r2SCAN on HSE06 geometries predicts that an interstitial hydrogen atom (H_i) in GaAs (gallium monoarsenide) (charge 0, spin 1/2, about C3v symmetry, nucleus: As with 4 Ga at 2.43 to 2.45 Å, 4.58 Å from the atom with the most spin, mean of 3 alike) (remark: this charge is never the stable one) has an arsenic-75 quadrupolar coupling constant C_Q of -13.4 MHz and a N↑ − N↓ in the atom's Voronoi cell of 0.030 electrons. DD-PBE0 on HSE06 geometries gives an arsenic-for-silicon substitution complexed with a boron-for-silicon substitution (AsSi–BSi) in alpha-quartz silicon(IV) oxide (charge +1, spin 1/2, about C1 symmetry, nucleus: As with 4 O at 1.66 to 1.68 Å, part of the defect, 3.92 Å from the atom with the most spin) (remark: HSE06, which gave the structure, may spread the hole too far) an arsenic-75 quadrupolar coupling constant C_Q of -38.3 MHz and a N↑ − N↓ in the atom's Voronoi cell of -0.001 electrons.